Simulation summary

Calculations on a surface Al atom (bonded to 5 O, and to F of the adsorbate; 2.1 Å below the adsorbate-free surface's top heavy atom) beside intact adsorbed CH2F2 on amorphous Al2O3 with 7.2 OH per nm² (coverage 0.90 per nm²) with r²SCAN ΔSCF on r²SCAN+rVV10 geometries (remark: its lab check passed, but had no case like this; one small patch, and a learned potential made the glass; the surface is metastable, as it has a lower form; its calibration, in a metal, may not carry over) yield an Al 2p3/2 core ionization energy (relative to the vacuum level of the surface with no adsorbate, calibrated using one experimental peak) of 80.11 eV.